Calculated properties

| crystal | space group | system | functional | remark | result |
|---|---|---|---|---|---|
| HfO2 | Pca21 | interstitial Co | HSE | this charge state isn't settled | Co–O nearest-neighbour bond length for charge -2 1.98 Å; Co–O nearest-neighbour bond length for charge -3 1.98 Å |
| ferroelectric LiO3Ta | - | substitutional Co on the Li site | HSE | - | Co–O nearest-neighbour bond length for charge +2 1.87 Å; magnitude of the Co displacement from its lattice site for defect charge +2 0.17 Å; Co–O nearest-neighbour bond length for charge +1 2.04 Å; magnitude of the Co displacement from its lattice site for defect charge +1 0.06 Å; Co–O nearest-neighbour bond length for charge 0 2.16 Å; magnitude of the Co displacement from its lattice site for defect charge 0 0.30 Å |